Computed values

1. amorphous MoO3, OH coverage 4.1 nm⁻² (native MoOx model), H2O adsorbed on a full inhibitor layer of (dimethylamino)trimethylsilane (bound by SiMe3(NMe2) + H* → SiC3H9* + C2H7N; 2.7 per nm²), surface cell area 1.46 nm²: optB88-vdW//r²SCAN+rVV10 (remark: r2SCAN+rVV10 missed its lab check on layers' densities and losses; one patch of a glass that a learned potential made) molecular ΔE_ads (negative for binding) -0.41 eV
2. amorphous InGaZnO4 surface bearing 6.9 OH groups per nm², reaction O-H* + O-SiMe2(NMe2)* → (O)2SiMe2* + HNMe2 (later ligand exchange; following O-H* + SiMe2(NMe2)2 → O-SiMe2(NMe2)* + HNMe2; the grafted Si is bonded to one O of the surface), 1.16 nm² supercell: r²SCAN+rVV10 (remark: one patch of a glass that a learned potential made; the saddle covers only part of the step) net charge of the reacting O atom from Bader analysis of the transition state -1.35 e, net charge of the reacting H atom from Bader analysis of the transition state 0.44 e, net charge of the reacting Si atom from Bader analysis of the transition state 3.04 e, net charge of the reacting N atom from Bader analysis of the transition state -1.22 e
3. AgCl(100), reaction Ag* + Cl* + HNMe2(g) → Ag vacancy + Ag(NMe2)(g) + HCl(g) at a top Ag atom (originally bonded to 4 Cl), 1.81 nm² cell: ωB97M-V//r²SCAN+rVV10 (remark: r2SCAN+rVV10 missed its lab check on which materials etch; the whole slab distorted, so it may not be the real surface) net reaction energy per atom removed 5.04 eV
4. RhCl⁺ formation from gas-phase RhHCl (e⁻ + RhHCl → RhCl⁺ + H + 2e⁻): ωB97M-V//ωB97X-D3(BJ) (remark: not checked against measurements) thermochemical threshold E_th(0 K) 11.48 eV